DFT results

a free-standing (011) slab of polar orthorhombic (Pca21) Hf0.5Zr0.5O2 with 8 cation layers (polar axis c, Hf and Zr in alternate planes, with 1 × (OH⁻ added on the positive face and H⁺ added on the negative face) per 37 Å² cell) was studied in HSE06 on r2SCAN+rVV10 geometries (remark: not checked against measurements; the bare film is only metastable), where its energy of reaction of the pristine film with H2O, per charge pair formed on its faces (negative if exothermic) equals -2.582 eV. Within one-shot HSE06 on r2SCAN+rVV10 orbitals and geometries, a free-standing (101) slab of polar orthorhombic (Pca21) HfO2 with 8 cation layers (polar axis c, with 1 × (O replaced by 2 Cl) on each face per 36 Å² cell) (remark: not checked against measurements; includes the effect of the field from its faces' net charge; the bare film is only metastable; it may have no barrier to the lower form; only metastable) is found to have an energy of the exchange reaction between the bare film and HCl, evolving H2O, per O replaced by 2 Cl (negative if exothermic) of -2.646 eV. Within HSE06 on r2SCAN+rVV10 geometries, a free-standing (100) slab of polar orthorhombic (Pca21) ZrO2 with 6 cation layers (polar axis c, with 1 × (3 O replaced by 2 N) on each face per 26 Å² cell) (remark: not checked against measurements; the bare film is only metastable) is found to have an energy to replace 3 O of the bare film with 2 N, using NH3 and producing H2O (negative if favored) of 4.883 eV and an ionisation potential shift relative to the clean slab (measured from the bulk valence band maximum, averaged over the two faces) of 0.22 eV.